Computed values

## (10-11)-oriented Rh3W surface in P63/mmc, 9.6 Å thick
HSE06 results
remark: doubtful: it includes the strain energy of another functional's geometry
surface energy per unit area: 3.13 J/m^2

## (110)-oriented Cr2W3 surface in P4/mmm, 8.6 Å thick
HSE06 results
remark: doubtful: it includes the strain energy of another functional's geometry
surface energy per unit area: 3.83 J/m^2